{"formula": "BaRhZn", "sg": "P-6m2", "xc": "r2SCAN meta-GGA", "formation energy [eV per atom]": -0.33}
{"formula": "Sr3Rh2Cu", "sg": "R-3c", "xc": "r2SCAN meta-GGA", "formation energy [eV per atom]": -0.17}
{"formula": "La2AgZn3Ga4", "sg": "P-4m2", "xc": "r2SCAN meta-GGA", "formation energy [eV per atom]": -0.54}
{"formula": "Ta2VMo3", "sg": "P4/mmm", "xc": "r2SCAN meta-GGA", "formation energy [eV per atom]": -0.15}
{"formula": "Tl2HfI2Br4", "sg": "C2/m", "xc": "r²SCAN+rVV10", "formation energy [eV per atom]": -1.21}
{"formula": "Y4AuAl12", "sg": "Im-3m", "xc": "r2SCAN meta-GGA", "formation energy [eV per atom]": -0.50}
{"formula": "Y2O2(SeO4)", "sg": "I4_1/acd", "xc": "r2SCAN meta-GGA", "formation energy [eV per atom]": -2.56}
{"formula": "La6PS5", "sg": "C2/m", "xc": "r²SCAN+rVV10", "formation energy [eV per atom]": -2.38}
{"formula": "C13H15NO5", "sg": "P-1", "xc": "r²SCAN+rVV10", "formation energy [eV per atom]": -0.21}
{"formula": "NbMo6Cr", "sg": "Amm2", "xc": "r2SCAN meta-GGA", "formation energy [eV per atom]": 0.03}
{"formula": "K2SO3", "sg": "P-3m1", "xc": "r2SCAN meta-GGA", "formation energy [eV per atom]": -1.86, "experiment": "formation enthalpy = -267.7 kcal/mol (291 K)"}
{"formula": "CaMgBiI", "sg": "R-3m", "xc": "r²SCAN+rVV10", "formation energy [eV per atom]": -1.12}
{"formula": "Sc3Pd2Pt", "sg": "P-3m1", "xc": "r2SCAN meta-GGA", "formation energy [eV per atom]": -1.06}
{"formula": "Li2ScPuO6", "sg": "R3", "xc": "r²SCAN+U", "formation energy [eV per atom]": -2.69}
{"formula": "Cs2BaCl4", "sg": "Pbam", "xc": "r²SCAN+rVV10", "formation energy [eV per atom]": -2.58}
{"formula": "Ca2In7Sn2", "sg": "C2/m", "xc": "r2SCAN meta-GGA", "formation energy [eV per atom]": -0.24}
{"formula": "NaErMgCl6", "sg": "P-31c", "xc": "r²SCAN+rVV10", "formation energy [eV per atom]": -2.43}
{"formula": "Li2Ca3N6", "sg": "Pmma", "xc": "r2SCAN meta-GGA", "formation energy [eV per atom]": -0.56}
{"formula": "LaMo2O7F", "sg": "P2/c", "xc": "r2SCAN meta-GGA", "formation energy [eV per atom]": -2.68}
{"formula": "C12H13ClO", "sg": "Cc", "xc": "r²SCAN+rVV10", "formation energy [eV per atom]": -0.04}
{"formula": "CsK3Ag2As2", "sg": "Pm", "xc": "r²SCAN+rVV10", "formation energy [eV per atom]": -0.47}
{"formula": "Nb6InSb", "sg": "Pm-3", "xc": "r2SCAN meta-GGA", "formation energy [eV per atom]": -0.20}
{"formula": "Ti4FeRu5", "sg": "P4/mmm", "xc": "r2SCAN meta-GGA", "formation energy [eV per atom]": -0.66}
{"formula": "InTeCl", "sg": "P2_1/c", "xc": "r²SCAN+rVV10", "formation energy [eV per atom]": -0.88}